* hexagonal Y6NiIn2 in P-62m: r2SCAN electrons per atom (filled shells, In 5p) 2.6, band centre from the Fermi level (filled shells, In 5p) -1.52 eV
* rhombohedral Sc2Mg2Zn15 in R-3m: r2SCAN electrons per atom (filled shells, Sc 3d) 2.3, band centre from the Fermi level (filled shells, Sc 3d) -1.50 eV, electrons per atom (filled shells, Zn 3d) 10, band centre from the Fermi level (filled shells, Zn 3d) -7.85 eV